Ni7Sn (space group Fm-3m) was studied in DFT (PBEsol), where its density of states N(E) averaged over approximately E_F ± 0.2 eV equals 1.416 states/eV per atom, its near-E_F spin polarization equals -59.88 % and its maximum spin magnetic moment on a single atom equals 0.552 μ_B.
Zr2Pt6B (space group Fm-3m) was studied in r2SCAN meta-GGA, where its density equals 16.02 g/cm^3, its mean nearest-neighbour distance equals 2.314 Å, its lattice constant a equals 8.269 Å and its mean distance between the zirconium site and the 12 closest atoms equals 2.925 Å.